First-principles data

DFT-PBE predicts that SrAl2ZrO6 (No. 123) (external pressure of 2 GPa) has an electron effective mass m* of 0.60 m_0.

DFT (r2SCAN) gives Ca2InTaO6 (No. 87) an electron effective mass m* of 0.70 m_0.

DFT-PBE gives Zr4S7Se (R3m) an electron effective mass m* of 0.29 m_0.

DFT-PBEsol predicts that lithium indium oxide (LiInO2) (No. 166) has an electron effective mass m* of 0.32 m_0.